We ran ωB97M-V/C-PCM//B3LYP-D4 on the aqueous oxidation of the Si-Ge bond of SiH2(OH)-GeH3 (a cluster model of SiGe) by ClO⁻ (3 further explicit waters, etchant at 1 mol/L, one-step oxidation) (remark: this method missed its lab check) and found that its Gibbs energy of the reactant complex relative to the separated reactants (25 °C) is 19.4 kJ/mol, its Gibbs energy of the transition state relative to the separated reactants (Si-O forms, Ge-O forms, Si-Ge breaks and O-Cl breaks, 25 °C) is 32.5 kJ/mol and its Gibbs energy of the product complex relative to the separated reactants (25 °C) is -430.9 kJ/mol.
We ran r²SCAN-D4/SMD//B3LYP-D4 on In–N bond cleavage in In(OH)2(H2O)-NH2 (a cluster model of InN) by OH⁻ in aqueous solution (3 further explicit waters, etchant at 1 mol/L, hydrolysis) (remark: this method missed its lab check; includes the metal's uptake of water; the metal may hold too few waters) and found that its Gibbs energy of the product complex relative to the separated reactants (25 °C) is -9.1 kJ/mol.